DFT results

r2SCAN+rVV10//PBE0-D3(BJ) predicts that the gas-phase reaction TaBr4 → TaBr3 + Br (remark: not checked against measurements; a ground state's spin is unsure) has a reaction enthalpy at 298 K of 379.8 kJ/mol.

ωB97M(2)//PBE0-D3(BJ) predicts that the gas-phase reaction SiMeCl3 + HF → SiFCl3 + CH4 has a reaction enthalpy at 298 K of -120.2 kJ/mol.

ωB97M-V//PBE0-D3(BJ) gives the gas-phase reaction TeH(NHMe) → Te + MeNH2 (remark: not checked against measurements; spin-orbit coupling is treated only roughly) a reaction enthalpy at 298 K of 45.5 kJ/mol, a Gibbs energy of reaction at 298 K and 1 bar of 11 kJ/mol, a Gibbs energy of reaction at 500 K and 1 bar of -12 kJ/mol and a Gibbs energy of reaction at 700 K and 1 bar of -34 kJ/mol.

ωB97M(2)//PBE0-D3(BJ) gives the gas-phase reaction Cr(acac)3 + H2O → Cr(OH)(acac)2 + Hacac (acac: acetylacetonato) (remark: not checked against measurements) a reaction enthalpy at 298 K of 134.7 kJ/mol.

rev-vdW-DF2//PBE0-D3(BJ) predicts that the gas-phase reaction Zn(C2H5)(acac) → Zn(acac) + C2H5 (acac: acetylacetonate) (remark: not checked against measurements) has a reaction enthalpy at 298 K of 272.8 kJ/mol.

RPBE//PBE0-D3(BJ) predicts that the gas-phase reaction SiF3N(CH3)2 → SiF3N(CH2)(CH3) + H (remark: not checked against measurements) has a reaction enthalpy at 298 K of 364.0 kJ/mol.

rev-vdW-DF2//PBE0-D3(BJ) gives the gas-phase reaction CO2 → CO + O (remark: not checked against measurements) a reaction enthalpy at 298 K of 592.2 kJ/mol.

CCSD(T)//PBE0-D3(BJ) predicts that the gas-phase reaction AsI3 + NH3 → AsI2(NH2) + HI (remark: not checked against measurements) has a reaction enthalpy at 298 K of 61.7 kJ/mol.

PBE0-D3(BJ) predicts that the gas-phase reaction GeMe3(O2CH) → GeHMe3 + CO2 (remark: not checked against measurements) has a reaction enthalpy at 298 K of 42.3 kJ/mol and a reaction entropy at 298 K and 1 bar of 135 J/(mol K).

CCSD(T)//PBE0-D3(BJ) gives the gas-phase reaction TiCl4 → TiCl3 + Cl a reaction enthalpy at 298 K of 374.2 kJ/mol.

PBE0-D3(BJ) predicts that the gas-phase reaction Al(CH3)2I → Al(CH3)I + CH3 (remark: not checked against measurements) has a reaction enthalpy at 298 K of 326.5 kJ/mol and a reaction entropy at 298 K and 1 bar of 152 J/(mol K).

ωB97M-V//PBE0-D3(BJ) predicts that the gas-phase reaction CH3NCH2 → CH2N + CH3 has a reaction enthalpy at 298 K of 305.1 kJ/mol.

r2SCAN-D4//PBE0-D3(BJ) predicts that the gas-phase reaction HfCl4 + H2O → HfCl3(OH) + HCl (remark: not checked against measurements) has a reaction enthalpy at 298 K of 12.7 kJ/mol.

CCSD(T)//ωB97X-D3(BJ) predicts that the gas-phase oxidative addition Rh(C2H4)Cp + CH4 → RhH(C2H4)(CH3)Cp (remark: the same calculation in ωB97M-V missed its lab check on transition metals' reaction enthalpies) has a reaction enthalpy at 298 K of -40.1 kJ/mol.

CCSD(T)//PBE0-D3(BJ) predicts that the gas-phase reaction GaH2(tBu) → GaH3 + Me2C=CH2 (remark: not checked against measurements) has a reaction enthalpy at 298 K of 84.0 kJ/mol.

r2SCAN+rVV10//PBE0-D3(BJ) gives the gas-phase reaction Sc(MeCp)3 → ScH(MeCp)2 + cyclo[C(CH2)CHCHCHCH] (remark: not checked against measurements) a reaction enthalpy at 298 K of 235.1 kJ/mol.